DFT results

compound & theory & remark & log10 of the forward rate constant in s⁻¹ (200 °C) & log10 of the forward rate constant in s⁻¹ (300 °C) & log10 of the forward rate constant in s⁻¹ (400 °C) & log10 of the backward rate constant in s⁻¹ (300 °C, per site at unit coverages) & log10 of the reaction probability per collision from the gas (300 °C) \\
\hline
breakdown of SiF(CH$_3$)$_3$ already adsorbed on molybdenum (110) into SiF(CH$_3$)$_2$* and CH$_3$* & harmonic transition-state theory on optB88-vdW//rev-vdW-DF2 & the same calculation in rev-vdW-DF2 missed its lab check on barriers; a lower path, on which other bonds change too, may exist & -4.1 & -1.3 & 0.7 & -7.4 & -11.7 \\